Within PBEsol, CaZn2Si2 [I4/mmm] is found to have a density of states within about 0.2 eV of the Fermi level of 0.205 states/eV per atom.
Ti2AlN [P63/mmc] was studied in BLYP, where its density of states within about 0.2 eV of the Fermi level equals 0.474 states/eV per atom.
Within AM05, monoclinic Ni$_{2}$Au$_{2}$W [C2/m, monoclinic] is found to have a density of states within about 0.2 eV of the Fermi level of 0.433 states/eV per atom.
Within SG4, orthorhombic W$_{2}$NbTa [Pmmm, orthorhombic] (+3% equibiaxial strain in (001)) is found to have a density of states within about 0.2 eV of the Fermi level of 0.680 states/eV per atom, a mean Fermi velocity of 6.671 10⁵ m/s, an energy relative to the unstrained cell of 27.32 meV/atom and a mean in-plane stress, positive in tension of 9.271 GPa.
tetragonal Ni$_{2}$PdMoGe$_{2}$ [P4mm, tetragonal] (shear strain of +3.6% between the [110] and [001] directions) was studied in rMS-RPBEl, where its density of states within about 0.2 eV of the Fermi level equals 0.824 states/eV per atom.
Within r²SCAN, orthorhombic FeNbTa [Fmmm, orthorhombic] is found to have a density of states within about 0.2 eV of the Fermi level of 0.956 states/eV per atom.
tetragonal SnCd$_{2}$GeAs$_{4}$ [I$\bar{4}$2m, tetragonal] (shear strain of +1.5% between the [110] and [001] directions) was studied in LDA, where its density of states within about 0.2 eV of the Fermi level equals 0.121 states/eV per atom.
Within WC, cubic CuCoIrTi [F$\bar{4}$3m, cubic] is found to have a density of states within about 0.2 eV of the Fermi level of 1.118 states/eV per atom, a mean Fermi velocity of 2.046 10⁵ m/s, a spin polarisation near the Fermi level of -52.98 % and a largest spin moment on one atom of 0.651 μB.